{"compound": "Al(N(CH3)2)3 adsorbed on Al-terminated θ-CuAl2(001) precovered with 8.2 Cl per nm²", "system": "surface cell area 1.83 nm²", "method": "rev-vdW-DF2", "remark": "the surface itself rearranges", "longest intra-adsorbate Al-N bond length [angstrom]": 1.82, "d(C–N) in the adsorbate [angstrom]": 1.45}